AsBi2Cs4PSr4 (I4mm) by r²SCAN+SOC -> theoretical band gap 1.0 eV
Ag2Se2Sr (R-3m) by B3LYP -> theoretical band gap 1.3 eV
Si2V3W (Fmm2), on the lattice of Ta3WSi2 by r²SCAN+SOC -> theoretical band gap 0.0 eV
GeNiPd (P4/nmm), +0.5% uniaxial strain along [110] by HSE06 -> theoretical band gap 0.0 eV
Zr4C3N (P4/mmm) by HSE06 -> theoretical band gap 0.0 eV
MoTa2Zr (P4/mmm) by LDA -> theoretical band gap 0.0 eV
F3InPd (Pm-3m) by HSE06 -> theoretical band gap 0.0 eV
Mg3Se2Te (Imm2) by AM05 -> theoretical band gap 2.0 eV